First-principles data

BaAs (P-62m); r2SCAN; magnetic moment: 0.00 Bohr magnetons per atom
SrLu2O4 (Cmcm); PBE0; magnetic moment: 0.00 Bohr magnetons per atom
Cu2InAlS4 (I-42m); r2SCAN; magnetic moment: 0.00 Bohr magnetons per atom
Hf4AlSi (I422); r2SCAN+rVV10; magnetic moment: 0.00 Bohr magnetons per atom
Zr4CN (C2/m); r2SCAN; magnetic moment: 0.00 Bohr magnetons per atom
Nd3Te4 (I-43d); r2SCAN (remark: 4f moments left out); magnetic moment: 0.00 Bohr magnetons per atom
Hf4PdCu (Cmmm); r2SCAN; magnetic moment: 0.00 Bohr magnetons per atom
thiospinel CuIr2S4 (Fd-3m); r2SCAN+rVV10; magnetic moment: 0.00 Bohr magnetons per atom
TiTaSbO6 (P-1); r2SCANh; magnetic moment: 0.00 Bohr magnetons per atom
RbSnS3 (P-1); r2SCAN+rVV10; magnetic moment: 0.00 Bohr magnetons per atom
orthorhombic HoAlO3; r2SCAN (remark: 4f moments left out); magnetic moment: 0.00 Bohr magnetons per atom
RbCu5Se3 (Pmma); r2SCAN; magnetic moment: 0.00 Bohr magnetons per atom
Pr2IrZn (P21/m); r2SCAN (remark: 4f moments left out); magnetic moment: 0.00 Bohr magnetons per atom
Zr3TiSn4O12 (Pm); r2SCANh; magnetic moment: 0.00 Bohr magnetons per atom
Y2Ir2Si (C2/c); r2SCAN; magnetic moment: 0.00 Bohr magnetons per atom
Zr2Se (Pnnm); r2SCAN; magnetic moment: 0.00 Bohr magnetons per atom
PrNdSb (I4/mmm); r2SCAN (remark: 4f moments left out); magnetic moment: 0.27 Bohr magnetons per atom
Zn2VIO7 (Pc); r2SCAN; magnetic moment: 0.00 Bohr magnetons per atom
Ga6MoO12 (R-3); r2SCAN; magnetic moment: 0.00 Bohr magnetons per atom
BiTiO4 (P-1); r2SCAN; magnetic moment: 0.00 Bohr magnetons per atom
SrSn2P2 (R-3m); vdW-DF-cx; magnetic moment: 0.00 Bohr magnetons per atom
CaCu3O4 (Pm-3n); r2SCAN+U; magnetic moment: 0.00 Bohr magnetons per atom
AuGeAs (C2); r2SCAN+rVV10; magnetic moment: 0.00 Bohr magnetons per atom
Sc3Ge2S (Immm); r2SCAN; magnetic moment: 0.00 Bohr magnetons per atom